{"compound": "CoCr2Ni9", "space_group": "P4/mmm, no. 123", "method": "r²SCAN with spin–orbit coupling", "Cr orbital moment for magnetization along the c axis [Bohr magnetons]": 0.010, "orbital contribution to the Cr magnetic moment with spins oriented along the a axis [Bohr magnetons]": 0.011}
{"compound": "CoCrIrMo", "space_group": "Pmmm, no. 47", "method": "r²SCAN with spin–orbit coupling", "Mo orbital moment for magnetization along the c axis [Bohr magnetons]": 0.008, "Ir orbital moment for magnetization along the c axis [Bohr magnetons]": 0.014, "orbital contribution to the Mo magnetic moment with spins oriented along the a axis [Bohr magnetons]": -0.008, "orbital contribution to the Cr magnetic moment with spins oriented along the a axis [Bohr magnetons]": 0.007}
{"compound": "MnTe5Zn4", "space_group": "I-4, no. 82", "method": "r²SCAN with spin–orbit coupling", "Mn orbital moment for magnetization along the c axis [Bohr magnetons]": 0.024, "orbital contribution to the Mn magnetic moment with spins oriented along the a axis [Bohr magnetons]": 0.025}
{"compound": "MgCoRuSn", "space_group": "F-43m", "method": "r²SCAN with spin–orbit coupling", "Co orbital magnetic moment (spin quantization axis along [1 −1 1]) [Bohr magnetons]": 0.049, "Ru orbital magnetic moment (spin quantization axis along [1 −1 1]) [Bohr magnetons]": 0.012}